Simulation summary

1. nitrogen substituting for oxygen in amorphous InGaZnO₄ with a low density of 5.24 g/cm³, at an O site originally bonded to Ga at 1.86 Å, Ga at 1.88 Å, Zn at 2.04 Å: HISS (remark: a learned potential made the glass; not checked against measurements, and a related check on crystals missed; a single hole may be bound too weakly; one site in one model) effective Hubbard correlation energy U of the defect 1.00 eV
2. O-vacancy defect near the interface of an amorphous Al₂O₃ film on amorphous SiO₂, 0.1 Å into the amorphous SiO2 from interface 2, at a site bonded to 1 Al + 1 Si: HISS (remark: one site in one model; a nearby site is lower; a lower state of another sort isn't counted; includes a wider rearrangement of the stack; not converged with the cell's size; the same calculation in HSE06 missed its lab check) effective correlation energy U (negative for negative-U behavior), charge state +1 -0.34 eV